Computed values

Within LC-ωPBE-D3(BJ)/SMD//B3LYP-D4, the aqueous cleavage of the Si-O bond of Si-OH at a bridgehead of the cage Si(OSiH2O)3SiH (a cluster model of SiO2) by H3PO4 (3 additional explicit water molecules, 1 M etchant, associative mechanism) (remark: this method missed its lab check) is found to have a Gibbs energy barrier at 25 °C (largest rise from the reactants or any minimum reached first) of 62.6 kJ/mol and a log10 of the Eyring rate per bond in s⁻¹ (25 °C, 1 mol/L of etchant) of 1.8.
the aqueous cleavage of the Si-C bond of Si(OH)2-CH2 in the ring Si(OH)2CH2(SiH2CH2) (a cluster model of SiC or SiCO) by HF (3 more H2O in the explicit shell, etchant at 1 mol/L, alternative route, not the lowest found, dissociative (bond breaks first)) was studied in DLPNO-CCSD(T)/CBS//B3LYP-D4 plus ωB97M-V/SMD solvation (remark: this method missed its lab check; rough, as a constrained structure stands in for a saddle), where its Gibbs energy barrier at 25 °C (largest rise from the reactants or any minimum reached first) equals 128.3 kJ/mol.